trigonal MnCoSeTe(11-20) surface [P3m1, no. 156], 8.0 Å thick by DFT (PBE) (remark: doubtful) -> work function 4.68 eV
Ga4As3Sb [Cm], (010) surface, 4.1 Å film by DFT (PBEsol) -> mean distance to the nearest neighbour 2.435 Å, distance between the film's outermost nuclei 3.181 Å, shortest distance between two atoms 2.407 Å
hexagonal Mo3CrN4(11-20) surface [P-6m2, no. 187], 5.6 Å thick by r2SCAN meta-GGA (remark: doubtful) -> work function 4.25 eV
Nb3AlC2 [P63/mmc], neutral Al vacancy, 48-atom cell, from the pure elements by DFT (PBEsol) -> formation energy 3.29 eV